DFT results

Task: estimate the RPBE result for zinc-blende ZnS(1 1 0) surface (t_film = 17.1 Å) (remark: doubtful: it includes the strain energy of another functional's geometry).
Answer: surface formation energy 0.3 J/m^2

Q: What does WC give for Ge₂STe(0 1 0) surface (Cm) (t_film = 4.0 Å) (remark: doubtful: it includes the strain energy of another functional's geometry)?
A: The surface formation energy is 0.3 J/m^2.

Task: estimate the DFT-PBEsol result for the (010) surface of W3GeSi5 (Fmm2) (6.8 Å film).
Answer: surface formation energy 2.6 J/m^2

Q: What does DFT (LDA) give for Zr₅CN₄(1 1 0) surface (I4/mmm) (t_film = 9.2 Å) (remark: doubtful: it includes the strain energy of another functional's geometry)?
A: The surface formation energy is 1.8 J/m^2.

Task: estimate the DFT-PBEsol result for YNbO₄(0 0 1) surface (P2₁) (t_film = 5.3 Å).
Answer: surface formation energy 1.8 J/m^2

Task: estimate the DFT (LDA) result for Sc₂InAl₂N₅(1 0 0) surface (C2/m) (t_film = 13.2 Å) (remark: doubtful: it includes the strain energy of another functional's geometry).
Answer: surface formation energy 3.1 J/m^2

Task: estimate the DFT (LDA) result for ScInN₂(1 1 0) surface (P4/mmm) (t_film = 9.1 Å) (remark: doubtful: it includes the strain energy of another functional's geometry).
Answer: surface formation energy 1.2 J/m^2

Task: estimate the DFT-PBEsol result for double perovskite Cs₂AgInF₆(1 1 0) surface (t_film = 9.6 Å).
Answer: surface formation energy 0.3 J/m^2

Q: What does SevenNet-l3i5 (machine-learned potential) give for the (001) surface of delta′-Ti2N (I41/amd) (8.8 Å film)?
A: The surface formation energy is 1.6 J/m^2.

Task: estimate the SevenNet-l3i5 (machine-learned potential) result for ThAl₂(112̄0) surface (P6/mmm) (t_film = 4.4 Å).
Answer: surface formation energy 1.3 J/m^2

Q: What does r2SCAN+rVV10 give for Fe₆Co₅Ni(0 1 0) surface (Cmmm) (t_film = 17.8 Å) (remark: doubtful: it includes the strain energy of another functional's geometry)?
A: The surface formation energy is 2.9 J/m^2.

Q: What does MACE-MPA-0+D3(BJ) (machine-learned potential) give for Ga₃Al₂Sb₅(1 0 0) surface (I4̄m2) (t_film = 6.6 Å)?
A: The surface formation energy is 0.7 J/m^2.

Q: What does DFT-PBE give for TaAs₂(1 0 0) surface (C2/m) (t_film = 16.2 Å) (remark: doubtful: it includes the strain energy of another functional's geometry)?
A: The surface formation energy is 1.5 J/m^2.

Task: estimate the DFT-PBE result for the (11-20) surface of wurtzite InSb (P63mc) (9.4 Å film).
Answer: surface formation energy 0.3 J/m^2

Q: What does PET-OMAD-S+D3(BJ) (machine-learned potential) give for the (11-20) surface of AlH3 (R-3c) (6.7 Å film)?
A: The surface formation energy is 1.0 J/m^2.

Q: What does DFT-PBE give for rock-salt SrTe(1 1 0) surface (Fm3̄m) (t_film = 11.7 Å) (remark: doubtful: it includes the strain energy of another functional's geometry)?
A: The surface formation energy is 0.6 J/m^2.

Task: estimate the DFT (r2SCAN) result for the (11-20) surface of Ga5PAs2Sb2 (R3m) (4.1 Å film).
Answer: surface formation energy 0.5 J/m^2

Task: estimate the PET-OMat-S (machine-learned potential) result for the (001) surface of MoCoSi (Pnma) (10.4 Å film).
Answer: surface formation energy 2.9 J/m^2

Task: estimate the CHGNet 0.3.0 (machine-learned potential) result for the (100) surface of TaVO4 (Cmmm) (9.8 Å film).
Answer: surface formation energy 1.0 J/m^2

Q: What does DFT-PBEsol give for Zr₂NbN₃(101̄0) surface (P3̄m1) (t_film = 8.3 Å)?
A: The surface formation energy is 2.7 J/m^2.

Q: What does DFT (r2SCAN) give for Ce₂NiSi₃(112̄0) surface (P6̄m2) (t_film = 8.1 Å) (remark: doubtful: it includes the strain energy of another functional's geometry)?
A: The surface formation energy is 1.5 J/m^2.

Task: estimate the DFT-PBEsol result for CaCuP(112̄0) surface (P6₃/mmc) (t_film = 4.0 Å).
Answer: surface formation energy 1.2 J/m^2

Task: estimate the DFT-PBE result for orthorhombic MgSiN₂(1 0 0) surface (Pna2₁) (t_film = 13.2 Å) (remark: doubtful: it includes the strain energy of another functional's geometry).
Answer: surface formation energy 1.9 J/m^2

Q: What does DFT-PBEsol give for PdNiSi₂(1 0 0) surface (Pmn2₁) (t_film = 10.2 Å)?
A: The surface formation energy is 1.8 J/m^2.

Task: estimate the EAM (force field) result for L12 Fe₃Ni(1 1 1) surface (t_film = 6.1 Å).
Answer: surface formation energy 1.4 J/m^2

Task: estimate the PW91 result for hcp Ag(0001) surface (t_film = 14.4 Å).
Answer: surface formation energy 0.9 J/m^2
In the lab, Ag (Fm-3m) shows a mean surface energy of 1.14 J/m² (crystal-vapour).

Task: estimate the DFT-PBE result for the (010) surface of Ti3MoN2 (Imm2) (8.4 Å film).
Answer: surface formation energy 1.9 J/m^2

Task: estimate the PET-OMat-S (machine-learned potential) result for BaSeS(0 1 0) surface (Cc) (t_film = 9.8 Å).
Answer: surface formation energy 0.5 J/m^2

Q: What does DFT-PBEsol give for SrPtSi(0 0 1) surface (P2₁3) (t_film = 9.7 Å)?
A: The surface formation energy is 1.3 J/m^2.

Task: estimate the PET-OMAD-S (machine-learned potential) result for PtAu(112̄0) surface (P6̄m2) (t_film = 6.9 Å).
Answer: surface formation energy 1.6 J/m^2

Q: What does DFT-PBE give for NbTa₂O₆(101̄0) surface (P3̄m1) (t_film = 6.3 Å)?
A: The surface formation energy is 0.4 J/m^2.

Q: What does EAM (force field) give for Cu₃Al(1 0 0) surface (Pmmn) (t_film = 8.5 Å)?
A: The surface formation energy is 1.4 J/m^2.